CdSnSbP in #24, at 300 K by r2SCAN+rVV10 -> a-axis lattice thermal conductivity 5.4 W/(m·K), lattice thermal conductivity along the b axis 6.5 W/(m·K), κ_L along c 5.1 W/(m·K)